{"compound": "SnCdRb2Te4", "space_group": "I-42m", "method": "PET-OMAD-S (machine-learned potential)", "formation energy [eV/atom]": -0.62}
{"compound": "SnTi3", "space_group": "Pm-3m", "system": "Cd atom occupying a Sn lattice site (CdSn), 1 out of 8", "method": "BEEF-vdW", "substitution energy [eV]": 1.13}
{"compound": "CoLaSb2", "space_group": "P4/nmm", "system": "(101) face, 4.0 Å slab", "method": "DFT (PBEsol)", "magnetic moment [μB/atom]": 0.00}
{"compound": "MoTa3S7Se", "space_group": "R3m", "system": "neutral interstitial Mo (Mo(i)), periodic cell with 36 atoms", "method": "rev-vdW-DF2", "remark": "doubtful: the cells may differ in a second way, such as a distortion that only some of them made, so their differences needn't come from the stated change", "density of states within about 0.4 eV of the Fermi level [states/eV per atom]": 0.584}
{"compound": "MoNiO4", "space_group": "Cmcm", "system": "(110) face, 14.1 Å slab", "method": "HISS", "largest spin moment on one atom [μB]": 1.782}
{"compound": "Sc3Pt2Au", "space_group": "P4/mmm", "system": "Pd substituting for Pt, 1 in 8", "method": "DFT (r2SCAN)", "density of states within about 0.4 eV of the Fermi level [states/eV per atom]": 0.596}
{"compound": "CoCuAl2", "space_group": "Fm-3m", "method": "hybrid DFT (HSE06)", "remark": "doubtful: it includes the strain energy of another functional's geometry", "formation energy [eV/atom]": -0.23}
{"compound": "MgScRhPd", "system": "(110) film, about 11 Å thick", "method": "hybrid DFT (HSE06)", "density of states within about 0.2 eV of the Fermi level [states/eV per atom]": 0.343}
{"compound": "In2MgSr2", "space_group": "P4/mbm", "system": "(100) face, 7.9 Å slab", "method": "HISS", "density of states within about 0.2 eV of the Fermi level [states/eV per atom]": 0.589}
{"compound": "Al3ZnSc2", "space_group": "P63/mmc", "system": "Sn atom occupying a Zn lattice site (SnZn), 1 out of 6", "method": "hybrid DFT (HSE06)", "density of states within about 0.4 eV of the Fermi level [states/eV per atom]": 0.523}
{"compound": "Ga3Pt4CaSr2", "space_group": "C222", "method": "HSE03", "density of states within about 0.4 eV of the Fermi level [states/eV per atom]": 0.407}
{"compound": "Ag4Fe2Sn2Se7S", "space_group": "Pm", "method": "TM", "remark": "not the ground state", "magnetic moment [μB/atom]": 0.50}
{"compound": "MnFe2Sn", "space_group": "R-3m", "system": "neutral Sn-on-Fe antisite, 32-atom cell", "method": "DFT (PBEsol)", "remark": "doubtful", "density of states within about 0.4 eV of the Fermi level [states/eV per atom]": 0.859, "spin polarisation near the Fermi level [%]": -1.08, "net spin moment of the cell [μB]": 1.939, "largest spin moment on one atom [μB]": 2.788}
{"compound": "Ag2RaSiSe4", "space_group": "I222", "system": "(001) face, 12.5 Å slab", "method": "HLE16", "calculated smallest direct gap [eV]": 2.162}
{"compound": "wolframite WNiO4", "system": "(110) face, 10.6 Å slab", "method": "LDA+U", "remark": "not the ground state; doubtful: it includes the strain energy of another functional's geometry", "surface energy [J/m2]": 1.35}
{"compound": "Pt3O4", "space_group": "Pm-3n", "system": "(111) face, 4.8 Å slab", "method": "SOGGA", "surface energy [J/m2]": 1.80}
{"compound": "In4PdCe", "space_group": "Cmcm", "system": "(110) face, 4.4 Å slab", "method": "BEEF-vdW", "work function [eV]": 3.95}
{"compound": "Pd9RhFe2", "space_group": "P4/mmm", "system": "neutral Pd monovacancy (VPd) (site 1 of 4), 48-atom host supercell, chemical potentials taken from the elemental phases", "method": "DFT (r2SCAN)", "formation energy [eV]": 1.52}
{"compound": "Hf2CN4", "space_group": "P-3m1", "system": "(10-11) face, 11.3 Å slab", "method": "r2SCAN+D3(BJ)-ATM", "ionization potential [eV]": 5.73}
{"compound": "Al7Cr", "space_group": "Fm-3m", "system": "neutral N interstitial defect (N(i)), periodic cell with 32 atoms", "method": "MS1", "density of states within about 0.4 eV of the Fermi level [states/eV per atom]": 0.376, "spin polarisation near the Fermi level [%]": -1.36, "largest spin moment on one atom [μB]": 3.206}
{"compound": "Zn2HgMgTe4", "space_group": "I-4", "method": "DFT (r2SCAN)", "lattice constant a [Å]": 6.366, "lattice constant c [Å]": 12.43}
{"compound": "SnSSe", "system": "Sb atom occupying a S lattice site (SbS) in a sheet, 1 out of 12", "method": "DFT (PBEsol)", "remark": "doubtful", "electron affinity [eV]": 5.69}
{"compound": "Rh4FeMg2Ge", "space_group": "P4/mmm", "system": "neutral Fe monovacancy (VFe), periodic cell with 32 atoms", "method": "DFT (PBEsol)", "density of states within about 0.4 eV of the Fermi level [states/eV per atom]": 0.438, "spin polarisation near the Fermi level [%]": 9.42, "net spin moment of the cell [μB]": 13.03, "largest spin moment on one atom [μB]": 3.282}
{"compound": "W6Ta", "space_group": "I4/mmm", "system": "(100) face, 7.9 Å slab", "method": "hybrid DFT (HSE06)", "remark": "doubtful: it includes the strain energy of another functional's geometry", "surface energy [J/m2]": 4.51}
{"compound": "Zr4TiC5", "space_group": "I4/mmm", "method": "PET-OMat-S (machine-learned potential)", "remark": "without LO-TO splitting", "highest zone-center phonon [cm-1]": 689}
{"compound": "Bi2Pt3Se2", "space_group": "I213", "system": "Br atom occupying a Se lattice site (BrSe), 1 out of 8", "method": "hybrid DFT (HSE06)", "substitution energy [eV]": 0.83}
{"compound": "InPd4Sr", "space_group": "F-43m", "system": "neutral Pd antisite on the In site (PdIn), 24-atom host supercell, chemical potentials taken from the elemental phases", "method": "WC", "remark": "doubtful: it includes the strain energy of another functional's geometry", "formation energy [eV]": 1.49}
{"compound": "AuAgIn", "space_group": "P4/nmm", "method": "DFT (LDA)", "density of states within about 0.2 eV of the Fermi level [states/eV per atom]": 0.334}
{"compound": "Ir3HfCa2", "space_group": "P63/mmc", "method": "HSE12s", "density of states within about 0.4 eV of the Fermi level [states/eV per atom]": 0.491}
{"compound": "Co6Ti5Sc", "space_group": "Immm", "system": "(001) face, 12.6 Å slab", "method": "DFT (r2SCAN)", "remark": "doubtful", "mean distance to the nearest neighbour [Å]": 2.528, "distance between the film's outermost nuclei [Å]": 10.74, "shortest distance between two atoms [Å]": 2.433}
{"compound": "ZnAgAsO4", "space_group": "I-4", "system": "(100) face, 12.4 Å slab", "method": "hybrid DFT (HSE06)", "calculated band gap [eV]": 2.79}
{"compound": "RhCs4O4", "space_group": "C2/m", "system": "P atom occupying an O lattice site (PO), 1 out of 16", "method": "hybrid DFT (HSE06)", "calculated widest gap near the Fermi level [eV]": 1.416, "calculated gap between filled and empty levels [eV]": 1.416, "net spin moment of the cell [μB]": 9, "largest spin moment on one atom [μB]": 1.532}